DFT results

We ran r2SCAN + harmonic transition-state theory on an O vacancy near the interface of orthorhombic Hf$_{0.5}$Zr$_{0.5}$O$_{2}$(100) on amorphous Al$_{2}$O$_{3}$ (2.3 Å into the amorphous Al2O3 from interface 1, total charge 0, reaction: the O vacancy + H2 → 2 H on its cations) (remark: one path at one site in one model; only H's modes are counted; no tunnelling; not checked against measurements) and found that its H/D KIE for the forward step at 125 °C is 2.5, its H/D KIE for the forward step at 400 °C is 2.2, its H/D KIE for the reverse step at 125 °C is 1.6 and its H/D KIE for the reverse step at 400 °C is 1.5. We ran r2SCAN + harmonic transition-state theory on a regular N atom near the interface of nitrided SiO2 on the polar faces of 4H-SiC (1.2 Å into the amorphous SiO2 from interface 1, the Si face, (0001), of 4H-SiC against nitrided SiO2, total charge +1, reaction: H in a bond of the channel → H on the interface's N) (remark: one path at one site in one model; only H's modes are counted; no tunnelling; not checked against measurements) and found that its H/D KIE for the forward step at 125 °C is 2.9, its H/D KIE for the forward step at 400 °C is 2.0, its H/D KIE for the reverse step at 125 °C is 4.6 and its H/D KIE for the reverse step at 400 °C is 2.5.